First-principles data

- non-crystalline Ta–Al–Ti–O (12.6 at.% Ta, 12 at.% Al, 8.6 at.% Ti and 66.8 at.% O): r²SCAN+rVV10 (remark: a learned potential made the glass) isochoric specific heat capacity from harmonic phonons at 500 K 0.526 J g⁻¹ K⁻¹, isochoric specific heat capacity from harmonic phonons at 600 K 0.549 J g⁻¹ K⁻¹
- non-crystalline Hf–Zr–O–N (18.4 at.% Hf, 16.3 at.% Zr, 56.8 at.% O and 8.5 at.% N): r²SCAN+rVV10 (remark: a learned potential made the glass) density 7.73 g cm⁻³
- non-crystalline Si–Ca–Al–O (19.9 at.% Si, 11.5 at.% Ca, 6.9 at.% Al and 61.7 at.% O): r²SCAN+rVV10 (remark: a learned potential made the glass) density 2.676 g cm⁻³, tensile modulus 75.568 GPa, mean cation coordination number 4.714, mean bond distance 1.960 Å, energy of formation ΔEf -3.157 eV/atom
- non-crystalline Si–La–O–N (26.3 at.% Si, 15.4 at.% La, 23.3 at.% O and 35 at.% N): r²SCAN+rVV10 (remark: a learned potential made the glass) amorphous limit of thermal conductivity (Cahill–Pohl) at 300 K 1.0 W/(m K), κ_min (Cahill-Pohl, high-T limit) 1.2 W/(m K), longitudinal sound velocity vl 5.99 km s⁻¹, shear wave velocity 3.23 km s⁻¹